First-principles data

Formula  Space group  Case  Functional  Remark  Result
Be5 Pd1  F-43m, #216  at the r2SCAN equilibrium geometry  LAK + Boltzmann transport with a constant relaxation time  the same calculation in r2SCAN missed its lab check on Hall coefficients for a constant mean free path  295 K ordinary Hall coeff. (low field, − for electrons, + for holes) 17.1 ×10⁻¹⁰ m³/C
ordered Mg0.75Hg0.25  P6_3/mmc, #194  at the r2SCAN equilibrium geometry  HSE06 + Boltzmann transport with a constant relaxation time  the same calculation in r2SCAN missed its lab check on Hall coefficients for a constant mean free path; a component's sign depends on the scattering that is assumed  ordinary RH (B ∥ a, B → 0, 295 K) -4.83 ×10⁻¹⁰ m³/C; ordinary Hall resistivity per unit field ρH/B at 295 K for weak B along c (negative for electron-like conduction) 2.02 ×10⁻¹⁰ m³/C; ordinary RH at 295 K (low-field limit, directional average, negative if electron-like) -2.55 ×10⁻¹⁰ m³/C
As4 Ba3 Cd2  C2/m, #12  r²SCAN geometry, b < c < a setting  LAK + Boltzmann transport with a constant relaxation time  the same calculation in r2SCAN missed its lab check on Hall coefficients for a constant mean free path; without dispersion, so weakly bound layers or chains may lie too far apart; its Fermi surface is small, so slight doping could change this greatly; it has a gap, or nearly one, in some functional, so may be no metal; a component's sign depends on the scattering that is assumed; so anisotropic that a polycrystal's value can lie far from the mean  ordinary RH at 295 K (low-field limit, directional average, negative if electron-like) 588 ×10⁻¹⁰ m³/C
Al1 Hf1 Ni1  P-62m, #189  at the r2SCAN equilibrium geometry  LAK + Boltzmann transport with a constant mean free path  the same calculation in r2SCAN missed its lab check; so anisotropic that a polycrystal's value can lie far from the mean  ordinary RH (B ∥ a, B → 0, 295 K) 2.43 ×10⁻¹⁰ m³/C; ordinary Hall resistivity per unit field ρH/B at 295 K for weak B along c (negative for electron-like conduction) 107 ×10⁻¹⁰ m³/C; ordinary RH at 295 K (low-field limit, directional average, negative if electron-like) 37.4 ×10⁻¹⁰ m³/C
Ca3Al2Si2  Immm  r2SCAN structure, axes a < b < c  LAK + Boltzmann transport with a constant mean free path  the same calculation in r2SCAN missed its lab check; a component's sign depends on the scattering that is assumed; so anisotropic that a polycrystal's value can lie far from the mean  ordinary RH (B ∥ a, B → 0, 295 K) 2.79 ×10⁻¹⁰ m³/C; ordinary RH at 295 K (H ∥ b, low-field limit, negative if electron-like) 0.096 ×10⁻¹⁰ m³/C; ordinary Hall resistivity per unit field ρH/B at 295 K for weak B along c (negative for electron-like conduction) 4.20 ×10⁻¹⁰ m³/C; ordinary RH at 295 K (low-field limit, directional average, negative if electron-like) 2.36 ×10⁻¹⁰ m³/C
B11 ZrAg  P4/nmm, #129  at the r2SCAN equilibrium geometry  HSE06 + Boltzmann transport with a constant relaxation time  the same calculation in r2SCAN missed its lab check on Hall coefficients for a constant mean free path; a component's sign depends on the scattering that is assumed  ordinary RH (B ∥ a, B → 0, 295 K) 0.377 ×10⁻¹⁰ m³/C; ordinary Hall resistivity per unit field ρH/B at 295 K for weak B along c (negative for electron-like conduction) 1.10 ×10⁻¹⁰ m³/C; ordinary RH at 295 K (low-field limit, directional average, negative if electron-like) 0.618 ×10⁻¹⁰ m³/C
Pt2 Sc1 Si1  Cmcm, #63  at the r2SCAN equilibrium geometry, lattice constants ordered a < c < b  HSE06 + Boltzmann transport with a constant relaxation time  the same calculation in r2SCAN missed its lab check on Hall coefficients for a constant mean free path; a component's sign depends on the scattering that is assumed; so anisotropic that a polycrystal's value can lie far from the mean  ordinary RH (B ∥ a, B → 0, 295 K) -1.96 ×10⁻¹⁰ m³/C; ordinary RH at 295 K (H ∥ b, low-field limit, negative if electron-like) 2.17 ×10⁻¹⁰ m³/C; ordinary Hall resistivity per unit field ρH/B at 295 K for weak B along c (negative for electron-like conduction) 1.65 ×10⁻¹⁰ m³/C; ordinary RH at 295 K (low-field limit, directional average, negative if electron-like) 0.622 ×10⁻¹⁰ m³/C
Cd3 Y1  Cmcm, #63  r2SCAN-relaxed structure, c < a < b  r2SCAN + Boltzmann transport with a constant mean free path  this method missed its lab check; the mean Hall coefficient's sign depends on the scattering that is assumed; the bands' parts of the mean Hall coefficient nearly cancel, so unequal scattering could change even its sign  ordinary RH (B ∥ a, B → 0, 295 K) -0.853 ×10⁻¹⁰ m³/C; ordinary RH at 295 K (H ∥ b, low-field limit, negative if electron-like) -0.226 ×10⁻¹⁰ m³/C; ordinary Hall resistivity per unit field ρH/B at 295 K for weak B along c (negative for electron-like conduction) 4.10 ×10⁻¹⁰ m³/C; ordinary RH at 295 K (low-field limit, directional average, negative if electron-like) 1.01 ×10⁻¹⁰ m³/C
C15 YIr2  Fd-3m, #227  at the r2SCAN equilibrium geometry  r2SCAN + Boltzmann transport with a constant mean free path  this method missed its lab check; the mean Hall coefficient's sign depends on the scattering that is assumed  295 K ordinary Hall coeff. (low field, − for electrons, + for holes) 6.89 ×10⁻¹⁰ m³/C
hexagonal Cu3P  -  at the r2SCAN equilibrium geometry  r2SCAN + Boltzmann transport with a constant mean free path  this method missed its lab check; a component's sign depends on the scattering that is assumed  ordinary RH (B ∥ a, B → 0, 295 K) 32.9 ×10⁻¹⁰ m³/C; ordinary Hall resistivity per unit field ρH/B at 295 K for weak B along c (negative for electron-like conduction) 115 ×10⁻¹⁰ m³/C; ordinary RH at 295 K (low-field limit, directional average, negative if electron-like) 60.3 ×10⁻¹⁰ m³/C
Ir1 Lu1 Sn1  P-62m, #189  at the r2SCAN equilibrium geometry  HSE06 + Boltzmann transport with a constant mean free path  the same calculation in r2SCAN missed its lab check; a component's sign depends on the scattering that is assumed; so anisotropic that a polycrystal's value can lie far from the mean  ordinary RH (B ∥ a, B → 0, 295 K) -0.328 ×10⁻¹⁰ m³/C; ordinary Hall resistivity per unit field ρH/B at 295 K for weak B along c (negative for electron-like conduction) 13.5 ×10⁻¹⁰ m³/C; ordinary RH at 295 K (low-field limit, directional average, negative if electron-like) 4.29 ×10⁻¹⁰ m³/C
Au1 Sb2  Pa-3, #205  at the r2SCAN equilibrium geometry  LAK + Boltzmann transport with a constant mean free path  the same calculation in r2SCAN missed its lab check  295 K ordinary Hall coeff. (low field, − for electrons, + for holes) -1.08 ×10⁻¹⁰ m³/C
P1 Pt1 Y1  P-6m2, #187  at the r2SCAN equilibrium geometry  HSE06 + Boltzmann transport with a constant mean free path  the same calculation in r2SCAN missed its lab check; a component's sign depends on the scattering that is assumed  ordinary RH (B ∥ a, B → 0, 295 K) -1.34 ×10⁻¹⁰ m³/C; ordinary Hall resistivity per unit field ρH/B at 295 K for weak B along c (negative for electron-like conduction) 13.0 ×10⁻¹⁰ m³/C; ordinary RH at 295 K (low-field limit, directional average, negative if electron-like) 3.45 ×10⁻¹⁰ m³/C
B2 Co1 W2  Immm, #71  r2SCAN-optimized geometry with lattice parameters a < b < c  HSE06 + Boltzmann transport with a constant mean free path  the same calculation in r2SCAN missed its lab check; the mean Hall coefficient's sign depends on the scattering that is assumed  ordinary RH (B ∥ a, B → 0, 295 K) 0.374 ×10⁻¹⁰ m³/C; ordinary RH at 295 K (H ∥ b, low-field limit, negative if electron-like) -0.594 ×10⁻¹⁰ m³/C; ordinary Hall resistivity per unit field ρH/B at 295 K for weak B along c (negative for electron-like conduction) 1.79 ×10⁻¹⁰ m³/C; ordinary RH at 295 K (low-field limit, directional average, negative if electron-like) 0.522 ×10⁻¹⁰ m³/C
AlB2-type CaGa2  -  at the r2SCAN equilibrium geometry  PBEsol + Boltzmann transport with a constant mean free path  the same calculation in r2SCAN missed its lab check; the lattice has imaginary phonons at 295 K in one or more functionals; a component's sign depends on the scattering that is assumed  ordinary RH (B ∥ a, B → 0, 295 K) 0.019 ×10⁻¹⁰ m³/C; ordinary Hall resistivity per unit field ρH/B at 295 K for weak B along c (negative for electron-like conduction) 8.28 ×10⁻¹⁰ m³/C; ordinary RH at 295 K (low-field limit, directional average, negative if electron-like) 2.77 ×10⁻¹⁰ m³/C
ε-ZrH2  -  at the r2SCAN equilibrium geometry  r2SCAN + Boltzmann transport with a constant relaxation time  this method missed its lab check on Hall coefficients for a constant mean free path  ordinary RH (B ∥ a, B → 0, 295 K) -4.52 ×10⁻¹⁰ m³/C; ordinary Hall resistivity per unit field ρH/B at 295 K for weak B along c (negative for electron-like conduction) -12.1 ×10⁻¹⁰ m³/C; ordinary RH at 295 K (low-field limit, directional average, negative if electron-like) -7.03 ×10⁻¹⁰ m³/C